When CuMg2GaS4 [I-4] is calculated with r2SCAN+rVV10, under hydrostatic pressure, the hydrostatic bulk modulus is 73 GPa. When cubic perovskite PaKO3 is calculated with r2SCAN, under hydrostatic pressure, the hydrostatic bulk modulus is 144 GPa. We ran r2SCAN+rVV10, under hydrostatic pressure on ordered In0.5Al0.5P [I-42d] and found that its hydrostatic bulk modulus is 81 GPa. When TlHg2SbTe4 [R-3m] is calculated with r2SCAN+rVV10, under hydrostatic pressure, the hydrostatic bulk modulus is 38 GPa. We ran r2SCAN+rVV10, under hydrostatic pressure on Au2O5P [P-1] and found that its hydrostatic bulk modulus is 19 GPa. We ran r2SCAN+rVV10, under hydrostatic pressure on ScCs3Br6 [Fm-3m] and found that its hydrostatic bulk modulus is 16 GPa. When PdCs2I2Br4 [I4/mmm] is calculated with r2SCAN+rVV10, under hydrostatic pressure, the hydrostatic bulk modulus is 15 GPa. When wurtz-stannite ZnCu2SiS4 is calculated with PBEsol, under hydrostatic pressure, the hydrostatic bulk modulus is 90 GPa. We ran r2SCAN+rVV10, under hydrostatic pressure on HfCaN2 [R-3m] and found that its hydrostatic bulk modulus is 185 GPa. When Cu2CaS2 [P-3m1] is calculated with r2SCAN, under hydrostatic pressure, the hydrostatic bulk modulus is 84 GPa.